Simulation summary

Compound; Symmetry; Case; measured; Functional; Result
Be32Se31Br; P-43m; -; -; r2SCAN; "mass density 4.23 g/cm^3; signed distance to the hull of all other phases (positive above) 40 meV/atom; cohesive energy (E_coh) 4.04 eV atom⁻¹; DOS at the Fermi level 0.07 per eV per atom"
LaNi4Ga6; P-6m2; -; -; r2SCAN; "mass density 7.97 g/cm^3; signed distance to the hull of all other phases (positive above) 51 meV/atom; cohesive energy (E_coh) 4.08 eV atom⁻¹; DOS at the Fermi level 0.49 per eV per atom"
Y3ThSb4; Cmmm; -; -; r2SCAN+rVV10; "mass density 6.78 g/cm^3; signed distance to the hull of all other phases (positive above) 1 meV/atom; cohesive energy (E_coh) 5.16 eV atom⁻¹; DOS at the Fermi level 0.26 per eV per atom"
Bi3Nb12WO36; P1; -; -; r2SCAN; mass density 6.19 g/cm^3
Cs15KTa8I48; F-43m; -; -; r2SCAN+rVV10; "mass density 5.28 g/cm^3; signed distance to the hull of all other phases (positive above) 3 meV/atom; cohesive energy (E_coh) 3.19 eV atom⁻¹"
NbSiSb; P4/nmm; -; -; r2SCAN; "mass density 7.35 g/cm^3; signed distance to the hull of all other phases (positive above) -28 meV/atom; cohesive energy (E_coh) 5.01 eV atom⁻¹; DOS at the Fermi level 0.16 per eV per atom"
Pd4Ag3; Immm; -; -; r2SCAN; "mass density 11.23 g/cm^3; signed distance to the hull of all other phases (positive above) 13 meV/atom; cohesive energy (E_coh) 3.63 eV atom⁻¹; DOS at the Fermi level 0.52 per eV per atom"
Nb5Pd2; I4/mmm; -; -; r2SCAN+rVV10; "mass density 9.46 g/cm^3; signed distance to the hull of all other phases (positive above) 21 meV/atom; cohesive energy (E_coh) 6.30 eV atom⁻¹; DOS at the Fermi level 0.87 per eV per atom"
Ho2O3; P-3m1; -; Ho2O3 (cubic, Ia-3): density 8.36 g/cm³; r2SCAN; "mass density 9.52 g/cm^3; signed distance to the hull of all other phases (positive above) 51 meV/atom"
Ni2Si; Pnma; -; density 7.23 g/cm³ (orthorhombic); r2SCAN; "mass density 7.57 g/cm^3; signed distance to the hull of all other phases (positive above) -43 meV/atom; cohesive energy (E_coh) 5.17 eV atom⁻¹; DOS at the Fermi level 0.47 per eV per atom"
LaCuCdAs2; P3m1; -; -; r2SCAN; "mass density 6.63 g/cm^3; signed distance to the hull of all other phases (positive above) 26 meV/atom; cohesive energy (E_coh) 3.73 eV atom⁻¹"
perovskite LaTiO3; Pnma; -; -; r2SCAN; "mass density 6.27 g/cm^3; signed distance to the hull of all other phases (positive above) -18 meV/atom; cohesive energy (E_coh) 6.95 eV atom⁻¹; DOS at the Fermi level 0.09 per eV per atom"
A15 Cr3Ir; -; nonmagnetic calculation; -; r2SCAN; "mass density 11.80 g/cm^3; cohesive energy (E_coh) 4.25 eV atom⁻¹; DOS at the Fermi level 1.293 per eV per atom"
D022 Pd3Tl; -; -; -; r2SCAN; "mass density 13.13 g/cm^3; signed distance to the hull of all other phases (positive above) 6 meV/atom; cohesive energy (E_coh) 3.83 eV atom⁻¹; DOS at the Fermi level 0.34 per eV per atom"
BaPt3In2; P6/mmm; -; -; r2SCAN; "mass density 11.54 g/cm^3; cohesive energy (E_coh) 4.64 eV atom⁻¹; DOS at the Fermi level 0.277 per eV per atom"
AuIn7Te4Se16; I-4; -; -; r2SCAN+rVV10; "mass density 5.83 g/cm^3; signed distance to the hull of all other phases (positive above) 61 meV/atom; cohesive energy (E_coh) 3.08 eV atom⁻¹"
MnInO3; P6_3/mmc; -; -; r2SCAN; "mass density 6.27 g/cm^3; signed distance to the hull of all other phases (positive above) -4 meV/atom; cohesive energy (E_coh) 4.80 eV atom⁻¹"
beta-Bi2Ti4O11; -; -; Bi2Ti4O11 (C2/c): density 6.1 g/cm³ (single crystal, pycnometric); r2SCAN; "mass density 6.29 g/cm^3; signed distance to the hull of all other phases (positive above) -2 meV/atom; cohesive energy (E_coh) 5.96 eV atom⁻¹"
ZnInAsTe; R3m; -; -; r2SCAN; "mass density 5.56 g/cm^3; signed distance to the hull of all other phases (positive above) 10 meV/atom; cohesive energy (E_coh) 2.72 eV atom⁻¹"
MoSb2O4(TeO3)2; C2/c; -; -; r2SCAN+rVV10; "mass density 5.56 g/cm^3; signed distance to the hull of all other phases (positive above) 41 meV/atom; cohesive energy (E_coh) 4.49 eV atom⁻¹"
LaB6; Pm-3m; -; density 4.76 g/cm³, cohesive energy 6.249 eV per atom (atomisation enthalpy at 298 K, laser-induced fluorescence); r2SCAN+rVV10; "mass density 4.74 g/cm^3; signed distance to the hull of all other phases (positive above) -179 meV/atom; cohesive energy (E_coh) 6.64 eV atom⁻¹; DOS at the Fermi level 0.11 per eV per atom"
Hf2Rh3In2; Pn-3m; -; -; r2SCAN; "mass density 11.42 g/cm^3; signed distance to the hull of all other phases (positive above) 110 meV/atom; cohesive energy (E_coh) 5.53 eV atom⁻¹; DOS at the Fermi level 0.76 per eV per atom"
Ag2SiSe3; P2_1/c; -; -; r2SCAN; "mass density 5.46 g/cm^3; signed distance to the hull of all other phases (positive above) 18 meV/atom; cohesive energy (E_coh) 3.33 eV atom⁻¹"
YBiRu2O7; Imma; -; -; r2SCAN; "mass density 7.56 g/cm^3; signed distance to the hull of all other phases (positive above) 7 meV/atom; cohesive energy (E_coh) 5.37 eV atom⁻¹"
BaErAgSe3; Cmcm; -; -; r2SCAN+rVV10; "mass density 6.84 g/cm^3; signed distance to the hull of all other phases (positive above) -19 meV/atom"
Eu4H9; I4/mmm; -; -; HSE06; "mass density 5.78 g/cm^3; signed distance to the hull of all other phases (positive above) 64 meV/atom"
Ca6GaN5; P6_3/mcm; -; -; r2SCAN; "mass density 3.04 g/cm^3; signed distance to the hull of all other phases (positive above) -16 meV/atom; cohesive energy (E_coh) 4.25 eV atom⁻¹"
Hf3InB2; P6_3/mmc; -; -; r2SCAN; "mass density 10.75 g/cm^3; cohesive energy (E_coh) 6.15 eV atom⁻¹; DOS at the Fermi level 0.456 per eV per atom"
LiScO2; I4_1/amd; -; -; r2SCAN; "mass density 3.44 g/cm^3; signed distance to the hull of all other phases (positive above) -67 meV/atom; cohesive energy (E_coh) 6.07 eV atom⁻¹"
KYGeS4; P21; -; -; r2SCAN; "mass density 3.05 g/cm^3; signed distance to the hull of all other phases (positive above) -20 meV/atom; cohesive energy (E_coh) 4.42 eV atom⁻¹"
Zr6O11; Pmm2; -; -; r2SCAN; "mass density 5.95 g/cm^3; signed distance to the hull of all other phases (positive above) 82 meV/atom; cohesive energy (E_coh) 7.41 eV atom⁻¹"
Pd5TlSi; P4/mmm; -; -; r2SCAN; "mass density 11.34 g/cm^3; signed distance to the hull of all other phases (positive above) -5 meV/atom; cohesive energy (E_coh) 4.36 eV atom⁻¹; DOS at the Fermi level 0.34 per eV per atom"